rev-vdW-DF2 run on solid Ga(dmap)2Cl, molecular crystal, space group P-1, 2 formula units per primitive cell (remark: this method missed its lab check on differences between like compounds; probably too high, as the crystal has no thermal expansion or disorder) finished: molar entropy of sublimation at T = 298 K and p = 1 bar = 222 J/(mol K)
rev-vdW-DF2 run on sublimation of crystalline BiI3 as intact molecules, layered structure, space group R-3, 2 formula units per primitive cell (remark: this method missed its lab check on differences between like compounds; probably too high, as the crystal has no thermal expansion or disorder) finished: molar entropy of sublimation at T = 298 K and p = 1 bar = 190 J/(mol K)
rev-vdW-DF2 run on the sublimation 1/2 Al2(dmae)2Cl4(s) → AlC4Cl2H10NO(g), molecular crystal, space group P21/c, 2 formula units per primitive cell, hypothetical packing copied from the Ga analogue (remark: this method missed its lab check on differences between like compounds; probably too high, as the crystal has no thermal expansion or disorder) finished: molar entropy of sublimation at T = 298 K and p = 1 bar = 209 J/(mol K)
rev-vdW-DF2 run on solid Zn(tmeda)Cl2, molecular crystal, space group P21/c, 4 formula units per primitive cell (remark: this method missed its lab check on differences between like compounds; probably too high, as the crystal has no thermal expansion or disorder) finished: molar entropy of sublimation at T = 298 K and p = 1 bar = 204 J/(mol K)
rev-vdW-DF2 run on the sublimation In2(C7H10F6NO2)2(Me)4(s) → In2(C7H10F6NO2)2(Me)4(g) (C7H10F6NO2 has SMILES COCCNCC([O-])(C(F)(F)F)C(F)(F)F), molecular crystal, space group P21/c, 2 formula units per primitive cell (remark: this method missed its lab check on differences between like compounds; probably too high, as the crystal has no thermal expansion or disorder) finished: molar entropy of sublimation at T = 298 K and p = 1 bar = 274 J/(mol K)
rev-vdW-DF2 run on sublimation of crystalline Al2Br6 as intact molecules, molecular crystal, space group P21/c, 2 formula units per primitive cell (remark: this method missed its lab check on differences between like compounds; probably too high, as the crystal has no thermal expansion or disorder; a very soft mode may overstate the entropy and pressure) finished: molar entropy of sublimation at T = 298 K and p = 1 bar = 200 J/(mol K)
rev-vdW-DF2 run on sublimation of crystalline CdCl2 as intact molecules, layered structure, space group R-3m, 1 formula unit per primitive cell (remark: this method missed its lab check on differences between like compounds; probably too high, as the crystal has no thermal expansion or disorder) finished: molar entropy of sublimation at T = 298 K and p = 1 bar = 169 J/(mol K)
rev-vdW-DF2 run on solid In(Me)3, molecular crystal, space group P42/n, 8 formula units per primitive cell (remark: this method missed its lab check on differences between like compounds; probably too high, as the crystal has no thermal expansion or disorder; the crystal has an imaginary mode; a very soft mode may overstate the entropy and pressure) finished: molar entropy of sublimation at T = 298 K and p = 1 bar = 181 J/(mol K)
rev-vdW-DF2 run on solid Al(thf)Cl3, molecular crystal, space group P21, hypothetical packing copied from the Ga analogue (remark: this method missed its lab check on differences between like compounds; probably too high, as the crystal has no thermal expansion or disorder) finished: molar entropy of sublimation at T = 298 K and p = 1 bar = 202 J/(mol K)
rev-vdW-DF2 run on solid In(CH2SiMe3)3 (CH2SiMe3 has SMILES C[Si](C)(C)[CH2-]), molecular crystal, space group P-1, 2 formula units per primitive cell (remark: this method missed its lab check on differences between like compounds; probably too high, as the crystal has no thermal expansion or disorder) finished: molar entropy of sublimation at T = 298 K and p = 1 bar = 259 J/(mol K)
rev-vdW-DF2 run on sublimation of crystalline BeCl2 as intact molecules, chain structure, space group Ibam, 2 formula units per primitive cell (remark: this method missed its lab check on differences between like compounds; probably too high, as the crystal has no thermal expansion or disorder) finished: molar entropy of sublimation at T = 298 K and p = 1 bar = 170 J/(mol K)
rev-vdW-DF2 run on sublimation 1/2 Cu2(C10H21N2)2(s) → CuC10H21N2(g) (C10H21N2 has SMILES CCC(C)N=C(C)[N-]C(C)CC), molecular crystal, space group C2/c, 2 formula units per primitive cell, an ordered model of a disordered crystal (remark: this method missed its lab check on differences between like compounds; probably too high, as the crystal has no thermal expansion or disorder; the crystal's structure is less sure, from a coarse mesh; a very soft mode may overstate the entropy and pressure) finished: molar entropy of sublimation at T = 298 K and p = 1 bar = 254 J/(mol K)
rev-vdW-DF2 run on solid Zn(C11H25NPSe)2 (C11H25NPSe has SMILES CC(C)N=P([Se-])(C(C)(C)C)C(C)(C)C), molecular crystal, space group P21 (remark: this method missed its lab check on differences between like compounds; probably too high, as the crystal has no thermal expansion or disorder) finished: molar entropy of sublimation at T = 298 K and p = 1 bar = 233 J/(mol K)
rev-vdW-DF2 run on sublimation 1/2 Cu2(C11H23N2O)2(s) → CuC11H23N2O(g) (C11H23N2O has SMILES CC(C)N=C([N-]C(C)C)OC(C)(C)C), molecular crystal, space group Pbca, 4 formula units per primitive cell (remark: this method missed its lab check on differences between like compounds; probably too high, as the crystal has no thermal expansion or disorder) finished: molar entropy of sublimation at T = 298 K and p = 1 bar = 262 J/(mol K)
rev-vdW-DF2 run on solid Si6Cl12 (SMILES Cl[Si]1(Cl)[Si](Cl)(Cl)[Si](Cl)(Cl)[Si](Cl)(Cl)[Si](Cl)(Cl)[Si]1(Cl)Cl), molecular crystal, space group C2/c, 2 formula units per primitive cell (remark: this method missed its lab check on differences between like compounds; probably too high, as the crystal has no thermal expansion or disorder) finished: molar entropy of sublimation at T = 298 K and p = 1 bar = 209 J/(mol K)
rev-vdW-DF2 run on the sublimation W2Br8S2(s) → W2Br8S2(g), molecular crystal, space group P21/c, 2 formula units per primitive cell (remark: this method missed its lab check on differences between like compounds; probably too high, as the crystal has no thermal expansion or disorder; the crystal's vibrations may need more k-points) finished: molar entropy of sublimation at T = 298 K and p = 1 bar = 224 J/(mol K)
rev-vdW-DF2 run on solid Ge3NH9 (SMILES [GeH3][N]([GeH3])[GeH3]), molecular crystal, space group P-1, 2 formula units per primitive cell, hypothetical packing copied from the Si analogue (remark: this method missed its lab check on differences between like compounds; probably too high, as the crystal has no thermal expansion or disorder) finished: molar entropy of sublimation at T = 298 K and p = 1 bar = 182 J/(mol K)
rev-vdW-DF2 run on sublimation Rh2(C11H19N2)4(s) → Rh2(C11H19N2)4(g) (C11H19N2 has SMILES CC(C)(C)c1cc(C(C)(C)C)[n-]n1), molecular crystal, space group C2/c, 2 formula units per primitive cell (remark: this method missed its lab check on differences between like compounds; probably too high, as the crystal has no thermal expansion or disorder) finished: molar entropy of sublimation at T = 298 K and p = 1 bar = 259 J/(mol K)
rev-vdW-DF2 run on solid Mn(CO)5Cl, molecular crystal, space group Pnma, 4 formula units per primitive cell (remark: this method missed its lab check on differences between like compounds; probably too high, as the crystal has no thermal expansion or disorder) finished: molar entropy of sublimation at T = 298 K and p = 1 bar = 202 J/(mol K)
rev-vdW-DF2 run on solid V(NMe2)4, molecular crystal, space group P-1, 4 formula units per primitive cell (remark: this method missed its lab check on differences between like compounds; probably too high, as the crystal has no thermal expansion or disorder) finished: molar entropy of sublimation at T = 298 K and p = 1 bar = 216 J/(mol K)
rev-vdW-DF2 run on the sublimation 1/2 Zr2(C8H13O3)2(OiPr)6(s) → ZrC17H34O6(g) (C8H13O3 has SMILES CC([O-])=CC(=O)OC(C)(C)C), molecular crystal, space group P-1, 2 formula units per primitive cell (remark: this method missed its lab check on differences between like compounds; probably too high, as the crystal has no thermal expansion or disorder; a very soft mode may overstate the entropy and pressure) finished: molar entropy of sublimation at T = 298 K and p = 1 bar = 335 J/(mol K)
rev-vdW-DF2 run on the sublimation WSF4(s) → WSF4(g), chain structure, space group Pca21, 8 formula units per primitive cell (remark: this method missed its lab check on differences between like compounds; probably too high, as the crystal has no thermal expansion or disorder) finished: molar entropy of sublimation at T = 298 K and p = 1 bar = 175 J/(mol K)
rev-vdW-DF2 run on solid Zn(C8H16NS2)2 (C8H16NS2 has SMILES CCCN(C(=S)[S-])C(C)CC), molecular crystal, space group P21/c, 4 formula units per primitive cell, an ordered model of a disordered crystal (remark: this method missed its lab check on differences between like compounds; probably too high, as the crystal has no thermal expansion or disorder) finished: molar entropy of sublimation at T = 298 K and p = 1 bar = 299 J/(mol K)
rev-vdW-DF2 run on the sublimation 1/4 Nb4Cl16F4(s) → NbCl4F(g), molecular crystal, space group P-1, 1 formula unit per primitive cell (remark: this method missed its lab check on differences between like compounds; probably too high, as the crystal has no thermal expansion or disorder) finished: molar entropy of sublimation at T = 298 K and p = 1 bar = 192 J/(mol K)